Simulation summary

Task: estimate the PBEsol result for V3Cr5 in P4/mmm (-1% biaxial strain in the (110) plane).
Answer: density of states within about 0.2 eV of the Fermi energy 0.610 states/eV per atom, strain energy Es 3.429 meV per atom and half-trace of the in-plane stress tensor (compression negative) -4.071 GPa

Task: estimate the PBEsol result for LaY2RhPd2Ge3 in Amm2, orthorhombic.
Answer: density of states within about 0.2 eV of the Fermi energy 0.445 states/eV per atom

Q: What does PBEsol give for Pt7Ni in Fm-3m, cubic (-1% axial strain in the [111] direction)?
A: The density of states within about 0.2 eV of the Fermi energy is 1.659 states/eV per atom, the spin polarization near EF is -25.70 %, the largest atomic spin magnetic moment is 0.900 μB, the strain energy Es is 1.148 meV per atom and the uniaxial normal stress (compression negative) is -2.647 GPa.

Task: estimate the MS0 result for TiPSe in Immm, orthorhombic.
Answer: density of states within about 0.2 eV of the Fermi energy 0.133 states/eV per atom

Task: estimate the PBEsol result for Cu5Zn4In in P4/mmm, tetragonal (uniaxially strained by +1.6% along [110], zero transverse strain).
Answer: density of states within about 0.2 eV of the Fermi energy 0.234 states/eV per atom, strain energy Es 2.288 meV per atom and uniaxial normal stress (compression negative) 3.330 GPa

Task: estimate the PBEsol result for Cs2RhCl2Br4 in I4/mmm, tetragonal.
Answer: density of states within about 0.2 eV of the Fermi energy 0.960 states/eV per atom, spin polarization near EF -49.44 % and largest atomic spin magnetic moment 0.438 μB

Task: estimate the LDA result for SbP5 in Cm (-4.5% biaxial strain in the (001) plane).
Answer: density of states within about 0.2 eV of the Fermi energy 0.230 states/eV per atom

Q: What does HSE06 give for DyPdAl2 in Cmcm, orthorhombic?
A: The density of states within about 0.2 eV of the Fermi energy is 0.368 states/eV per atom, the spin polarization near EF is -21.22 % and the largest atomic spin magnetic moment is 5.093 μB.